HSE06 run on Mg5PtZn4 [P4/mmm], neutral zinc vacancy (V_{Zn}) (8-fold site), 40-atom supercell, elemental reference states (remark: doubtful: it includes the strain energy of another functional's geometry) finished: formation energy E_f = 0.35 eV
PBEsol run on Rb2KAt3 [P-3m1], neutral astatine vacancy (V_{At}) (next to 3 K and 3 Rb), 24-atom supercell, elemental reference states finished: formation energy E_f = 3.19 eV
MS1 run on thortveitite-type scandium pyrogermanate [C2/m], substitutional phosphorus on the germanium site (P_{Ge}), sublattice concentration 1/6 finished: calculated widest gap in the density of states around EF = 3.806 eV, calculated HOMO-LUMO gap = 0.385 eV
HSE06 run on orthorhombic silver gallium sulfide, (010) slab, film thickness 11.9 Å finished: electron affinity = 3.92 eV
r²SCAN+D3(BJ)-ATM run on TiV2Si6 [C222], (001) slab, film thickness 6.4 Å finished: N(E) within ~0.2 eV of EF = 0.359 states/eV per atom, spin polarization ratio near the Fermi energy = -0.42 %, maximum local spin moment = 1.453 μB
r2SCAN run on TaNbC2 [P-6m2], Si substituting for C (next to 3 Nb and 2 Ta), 1 in 16 (remark: doubtful) finished: substitution energy = 3.38 eV
r²SCAN+SOC run on HfTi4NbN6 [Pm], neutral nitrogen vacancy (V_{N}) (next to 1 Nb and 5 Ti), periodic cell with 24 atoms finished: N(E) within ~0.4 eV of EF = 0.412 states/eV per atom
BEEF-vdW run on Pt5Cu [Cmmm], (010) slab, film thickness 11.6 Å finished: surface formation energy = 1.74 J/m2